DFT results

barium silicide (BaSi2) (space group No. 166) / r2SCAN+D4 (remark: doubtful: it includes the strain energy of another functional's geometry) / energy of formation -0.36 eV per atom [experiment: BaSi2 (Pnma): formation enthalpy = -36.6 kcal/mol, or -0.529 eV/atom (298 K)]
SnPtS2Te2 (space group No. 8) / PBEsol / energy of formation -0.29 eV per atom
Sr2ZrSnO6 (space group No. 225) / PBE (remark: doubtful: it includes the strain energy of another functional's geometry) / energy of formation -2.67 eV per atom
ZrTaNb4N6 (space group P3m1) / PBE (remark: doubtful: it includes the strain energy of another functional's geometry) / energy of formation -1.40 eV per atom
Sn2SrCaTi4O12 (space group No. 139) / r2SCAN (remark: doubtful: it includes the strain energy of another functional's geometry) / energy of formation -2.88 eV per atom
In5YN6 (space group No. 157) / LDA (remark: doubtful: it includes the strain energy of another functional's geometry) / energy of formation -0.46 eV per atom
TiV2NbS8 (space group No. 35) / LAK (remark: doubtful: it includes the strain energy of another functional's geometry) / energy of formation -0.98 eV per atom
SrCaPI (space group No. 25) / rSCAN (remark: doubtful: it includes the strain energy of another functional's geometry) / energy of formation -1.35 eV per atom
GaAl5PAs5 (space group No. 156) / SevenNet-l3i5 (machine-learned potential) / energy of formation -0.25 eV per atom
GaB2PAs2 (space group P3m1) / MACE-MPA-0 (machine-learned potential) / energy of formation -0.02 eV per atom
Ga2AlN3 (space group No. 186) / PET-MAD-S 1.6 (machine-learned potential) / energy of formation -1.00 eV per atom
Zr6PtGa2 (space group P-62m) / SevenNet-0 (machine-learned potential) / energy of formation -0.55 eV per atom
Mg2SmNd (space group No. 225) / PBEsol / energy of formation -0.05 eV per atom
BaPbZr2O6 (space group No. 25) / r2SCAN / energy of formation -3.15 eV per atom
KOsCa2O6 (space group Fm-3m) / PBE / energy of formation -1.57 eV per atom
ordered SnS0.5Se0.5 (space group No. 38) / rev-vdW-DF2 / energy of formation -0.52 eV per atom
IrCu (space group No. 12) / PBEsol / energy of formation 0.49 eV per atom
Fe3PtNi3 (space group No. 160) / PET-OMat-S (machine-learned potential) / energy of formation 0.01 eV per atom
ordered Cs0.75Rb0.25Cl (space group No. 65) / LDA (remark: doubtful: it includes the strain energy of another functional's geometry) / energy of formation -2.11 eV per atom
WC-type MoN (space group P-6m2) / rSCAN (remark: doubtful: it includes the strain energy of another functional's geometry) / energy of formation -0.44 eV per atom [experiment: MoN (phase not stated): formation enthalpy = -70 kJ/mol]
HfZrNbN3 (space group No. 156) / AM05 (remark: doubtful: it includes the strain energy of another functional's geometry) / energy of formation -1.80 eV per atom
CrHfCN (space group Cm) / WC (remark: doubtful: it includes the strain energy of another functional's geometry) / energy of formation -0.81 eV per atom
ordered BiTe0.5Se0.5 (space group No. 156) / PET-OMat-S+D3(BJ) (machine-learned potential) / energy of formation -0.25 eV per atom
Na2Sr6BiSbO12 (space group No. 148) / WC (remark: doubtful: it includes the strain energy of another functional's geometry) / energy of formation -2.30 eV per atom